First-principles data

Formula	Case	Method	Remark	Projected weight of the lowest-energy conduction band state on layer 2 from the bottom [%]	Projected weight of the lowest-energy conduction band state on layer 3 from the bottom [%]
a stack of WSe2, MoSe2 and WSe2 (bottom to top) in AbA BaB AbA stacking	sites lettered from the bottom, anions in capitals, strained to a common lattice	HSE06 on r²SCAN+rVV10 geometries	not checked against measurements	100	0.00